First-principles data

When triclinic C₂₈H₁₈Eu₂N₄O₁₆S₂ in P1̄ is calculated with r²SCAN+rVV10, the average Bader charge of N is -1.35 e, the average Bader charge of H is 0.28 e, the average Bader charge of Eu is 2.19 e, the average Bader charge of C is 0.37 e, the average Bader charge of O is -1.32 e and the average Bader charge of S is 3.37 e.
We ran r2SCAN on rhombohedral MnFe₃Si₄ in R3 and found that its average Bader charge of Mn is 0.23 e, its average Bader charge of Fe is -0.25 e and its average Bader charge of Si is 0.13 e.
We ran r²SCAN+rVV10 on monoclinic C₁₄H₁₀Br₂Cu₂N₄ in P2₁/c and found that its average Bader charge of Cu is 0.71 e, its average Bader charge of C is 0.14 e, its average Bader charge of N is -0.76 e, its average Bader charge of H is 0.09 e and its average Bader charge of Br is -0.63 e.
When Cu6TiVSe8 in P-4m2 is calculated with r2SCAN, the average Bader charge of Cu is 0.39 e, the average Bader charge of Ti is 1.58 e, the average Bader charge of V is 1.35 e and the average Bader charge of Se is -0.66 e.